Computed values

At the r2SCAN+D3(BJ) level, a neutral S vacancy (site 4 of 10) in Hf3ZrTaS10 (P3m1) (45-atom cell, from the pure elements) shows a ΔEf of 2.85 eV.

According to DFT (LDA), a (100) film of dinickel silicide (ca. 8 Å thick, outermost nickel exchanged for palladium) has an electron work function of 5.08 eV.

At the DFT-r2SCAN level, a Ti2Ru3Ga(10-10) slab (P-3m1) (d_slab = 7.4 Å) shows an average distance from each atom to its closest neighbor of 2.535 angstrom, a film thickness t from the outermost nuclear positions of 6.090 angstrom and a shortest nearest-neighbor distance of 2.492 angstrom.

At the HSE12s level, a MgSc4Al5(1 1 0) slab (P4/mmm) (d_slab = 6.7 Å) shows a DOS within ~0.2 eV of EF of 0.570 states/eV per atom.

According to SCAN+rVV10, a tin dopant on a germanium site (site 2 of 5) in Ge5Si (P21) (on 1 of 20 sublattice sites) (remark: doubtful: it includes the strain energy of another functional's geometry) has an energy of substitution of 0.46 eV.

At the DFT-PBEsol level, a PdAu3In3Sn3(11-20) slab (P3m1) (d_slab = 6.7 Å) shows a DOS within ~0.2 eV of EF of 0.523 states/eV per atom.

At the WC level, a potassium dopant on a strontium site in SrCa2Ga2 (P4/mbm) (on 1 of 6 sublattice sites) (remark: doubtful: it includes the strain energy of another functional's geometry) shows an energy of substitution of 0.80 eV.

At the DFT-PBEsol level, Mg3ZnC4N8 (R-3m) shows a mean atomic volume of 10.8 Å^3/atom.

At the DFT-r2SCAN level, the (100) surface of BaGaSbF (P4/nmm) (7.2 Å film) (remark: doubtful) shows an electron work function of 3.05 eV.

According to rVV10, C7NH3Se (P1) (remark: doubtful) has a mh* (harmonic average over directions) of 0.585 m_0.

At the PBE0 level, a hafnium dopant on a strontium site in strontium dialuminate (C2/c) (on 1 of 4 sublattice sites) (remark: doubtful: the moment doesn't fit the electron count, so bands are partly filled on this k-mesh) shows a calculated widest DOS gap near the Fermi level EF of 4.088 eV, a calculated HOMO-LUMO gap of 0.000 eV, a M_tot per cell of 1 μB and a maximum spin magnetic moment on a single atom of 0.420 μB. In experiments on SrAl4O7 (C2/c), the optical gap is 5.11 eV (powder, doped with 15% Dy3+, combustion synthesis, UV absorption).

At the DFT-HSE06 level, a neutral silver-on-calcium antisite in Ca3Ag3As2Sb (P31m) (cell size N_atoms = 27) shows a calculated HOMO-LUMO gap of 0.000 eV.